First-principles data

GaIn2SeTe2 (I4mm, #107), neutral Te on the Ga site, 30-atom cell, from the pure elements; r²SCAN; formation energy E_f: 0.8 eV
CuF5PdRb (Imma, #74); HSE06; density of states N(E) averaged over approximately EF ± 0.4 eV: 0.000 states/eV per atom; maximum spin magnetic moment on a single atom: 0.862 Bohr magnetons
ordered InTe0.5Se0.5 (P-3m1, #164), two-dimensional crystal, 1 layer; HSE06+D3(BJ) (remark: doubtful); ionization potential: 5.8 eV
Mg4NiRh (100) surface (I422, #97), 12.4 Å film; r²SCAN; E_vac − EF: 3.5 eV
Ga3In2NiY3 (P31m, #157); LDA; density of states N(E) averaged over approximately EF ± 0.4 eV: 0.428 states/eV per atom
Ir3Ru (P4/mmm, #123); PET-OMat-S (machine-learned potential); volume per atom: 14 Å^3/atom
MAX-phase CGaTi2, Fe replacing Ga, 1 in 8; BEEF-vdW (remark: doubtful); total spin moment per cell: 1.459 Bohr magnetons
Al4Au2SiY (P4/nmm, #129), Pt replacing Au (5-fold site), 1 in 8; r²SCAN-L; density of states N(E) averaged over approximately EF ± 0.4 eV: 0.237 states/eV per atom